Calculated properties

Task: estimate the r2SCAN meta-GGA result for Zr migration by the vacancy mechanism in Hf (P63/mmc) (on Hf's site, paired with a vacancy of Hf).
Answer: μ(Zr) in the lowest-energy state 0 μB, ground-state relaxation volume -7.1 Å^3 and shortest Zr–Hf interatomic distance in the most stable configuration 3.12 Å